We ran r2SCAN on T2-Al2MgC2 (space group P-3m1, No. 164) and found that its average net Bader charge per Mg atom is 1.69 e, its average net Bader charge per Al atom is 2.35 e and its average net Bader charge per C atom is -3.20 e. We ran r2SCAN on orthorhombic Ga2NbHf (space group Amm2, No. 38) and found that its average imaginary part of the interband relative permittivity (800–2500 nm) is 24. We ran r²SCAN+rVV10 on RbAgCeBr6 (space group P-31c) and found that its zz component of the Rb electric-field-gradient tensor in its principal axis system is -1.61 ×10²¹ V/m², its ηQ(Rb) is 0.00, its Rb quadrupolar coupling constant CQ (absolute value) is 5.18 MHz, its highest zero-field quadrupole resonance frequency of the Rb nuclei is 2.59 MHz, its zz component of the Ag electric-field-gradient tensor in its principal axis system is 0.47 ×10²¹ V/m² and its ηQ(Ag) is 0.00. We ran r2SCAN on Ti3NbCo (space group C2/m) and found that its N(EF) is 1.00 per eV per atom. When Ba4CeMn3O12 (space group R-3m) is calculated with r²SCAN+U, the electron occupation of the 5p subshell per barium atom is 5.9, the normalized first moment of the occupied Ba 5p projected density of states about the VBM is -10.71 eV, the electron occupation of the 5d subshell per cerium atom is 1.7, the normalized first moment of the occupied Ce 5d projected density of states about the VBM is -2.79 eV, the electron occupation of the 4f subshell per cerium atom is 0.9 and the normalized first moment of the occupied Ce 4f projected density of states about the VBM is -1.45 eV. We ran r2SCAN on Ce2C3 (space group I-43d) and found that its cerium 5d density of states at the Fermi energy per eV per cerium atom is 0.35, its cerium 4f density of states at the Fermi energy per eV per cerium atom is 1.03 and its carbon 2p density of states at the Fermi energy per eV per carbon atom is 0.21. We ran r2SCAN on tetragonal Al4Rh5Mn (space group P4/mmm, No. 123) and found that its electron occupation of the 3d subshell per manganese atom is 5.5, its occupied Mn 3d band center relative to the Fermi level is -2.73 eV, its electron occupation of the 4d subshell per rhodium atom is 8.5, its occupied Rh 4d band center relative to the Fermi level is -3.17 eV, its electron occupation of the 3p subshell per aluminum atom is 2.1 and its occupied Al 3p band center relative to the Fermi level is -4.51 eV. When tetragonal zinc arsenide (Zn3As2) (space group P42/nmc, No. 137) is calculated with r2SCAN, the energy offset between the first and second valence bands is 0.00 eV. When monoclinic Pt4Ru2W (space group C2/m, No. 12) is calculated with r2SCAN, the real part of the dielectric function at 633 nm is -14 and the imaginary part of the dielectric function at 633 nm is 34. We ran r2SCAN on tetragonal Cu3AsSe4 (space group I-42m, No. 121) and found that its real part of the dielectric function at 633 nm is 7.5 and its imaginary part of the dielectric function at 633 nm is 8.1. We ran r2SCAN on monoclinic Pt4Pd5Rh (space group C2/m, No. 12) and found that its average net Bader charge per Rh atom is 0.24 e, its average net Bader charge per Pd atom is 0.06 e and its average net Bader charge per Pt atom is -0.14 e. When hexagonal Sn6Nb6Hf (space group P6/mmm, No. 191) is calculated with r2SCAN, the resistivity–mean free path product along the worst axis is 28.0 ×10⁻¹⁶ Ω m². When tetragonal bismuth niobate (BiNbO4) (space group I41/a, No. 88) is calculated with r2SCAN, the zz component of the Bi electric-field-gradient tensor in its principal axis system is -0.35 ×10²¹ V/m², the ηQ(Bi) is 0.00, the Bi quadrupolar coupling constant CQ (absolute value) is 3.55 MHz, the highest zero-field quadrupole resonance frequency of the Bi nuclei is 0.592 MHz, the zz component of the Nb electric-field-gradient tensor in its principal axis system is 7.92 ×10²¹ V/m² and the ηQ(Nb) is 0.00. When orthorhombic AgCaSi2 (space group Cmcm, No. 63) is calculated with r2SCAN, the interband imaginary permittivity ε″ at 0.5 eV is 43, the interband imaginary permittivity ε″ at 0.75 eV is 43, the interband imaginary permittivity ε″ at 1 eV is 19, the interband imaginary permittivity ε″ at 1.25 eV is 17, the interband imaginary permittivity ε″ at 1.5 eV is 16 and the interband imaginary permittivity ε″ at 2 eV is 13. We ran r²SCAN shifted to the HSE06 gap on monoclinic NpNaN2 (space group C2/m, No. 12) and found that its refractive index at 589 nm at 32° to the c axis is 2.07, its refractive index for 589 nm light polarised parallel to the b-axis is 2.41 and its RI at 589 nm (vibration direction 19° from a) is 2.84. When orthorhombic C11H21AuCl4N2 (space group Cmc21, No. 36) is calculated with r²SCAN+rVV10, the electron occupation of the 2p subshell per nitrogen atom is 3.2, the normalized first moment of the occupied N 2p projected density of states about the VBM is -5.96 eV, the electron occupation of the 1s subshell per hydrogen atom is 0.7, the normalized first moment of the occupied H 1s projected density of states about the VBM is -4.82 eV, the electron occupation of the 5d subshell per gold atom is 9.0 and the normalized first moment of the occupied Au 5d projected density of states about the VBM is -4.06 eV.